Relaxed structures from a DFT study of the aqueous cleavage of the Al-O bond of Al(OH)2(H2O)-OSi(OH)3 (a cluster model of a silicate of Al) by NH3; 3 further explicit waters

They can include metastable forms and fragments. Learned potentials proposed many of the starting structures.

An intermediate (1 Al, 16 H, 1 N, 10 O and 1 Si atoms, singlet), relaxed in B3LYP-D4 in a continuum of water:
29
pbc="F F F"
O 0.622 2.856 -0.772
Si -0.194 1.602 -1.456
O -1.801 1.933 -1.404
O 0.191 1.61 -3.066
O 0.168 0.211 -0.757
Al -0.258 -1.057 0.392
O -1.959 -1.578 0.593
O 1.07 -1.695 1.405
O -0.573 0.375 1.804
N -0.052 -2.495 -1.05
O 1.428 2.14 1.751
O 3.091 0.049 1.643
O -3.35 -0.298 -1.343
H 0.937 2.703 0.15
H -2.403 1.143 -1.423
H 1.124 1.485 -3.295
H -2.428 -1.211 1.354
H 1.448 -2.547 1.147
H 2.367 -0.634 1.537
H 0.138 1.071 1.877
H 0.873 -2.483 -1.489
H -0.202 -3.449 -0.709
H -0.729 -2.35 -1.804
H 1.623 2.738 2.489
H -0.734 0.057 2.707
H 3.596 0.014 0.817
H 2.155 1.456 1.732
H -3.291 -0.808 -2.165
H -2.857 -0.837 -0.663

The products' complex (1 Al, 16 H, 1 N, 10 O and 1 Si atoms, singlet), relaxed in B3LYP-D4 in a continuum of water:
29
pbc="F F F"
O 2.371 -3.52 -1.167
Si 1.484 -2.17 -0.886
O -0.077 -2.494 -1.209
O 2.171 -1.053 -1.851
O 1.57 -1.702 0.694
Al -1.562 0.608 0.715
O 0.012 1.493 0.725
O -2.778 0.858 1.979
O -1.765 -0.608 -0.586
N -2.469 2.084 -0.387
O -0.68 -0.83 1.816
O 2.47 0.665 1.409
O 1.029 1.366 -1.798
H 2.108 -4.341 -0.725
H -0.752 -1.781 -0.959
H 1.777 -0.136 -1.853
H -0.051 2.451 0.851
H -2.682 0.344 2.791
H -2.492 2.975 0.117
H -2.199 -0.324 -1.401
H -1.999 2.27 -1.278
H 2.079 -0.871 0.928
H -3.443 1.862 -0.612
H -1.255 -1.579 2.038
H 0.15 -1.227 1.428
H 1.569 1.035 1.186
H 3.08 1.093 0.79
H 0.659 1.448 -0.879
H 1.673 2.086 -1.877
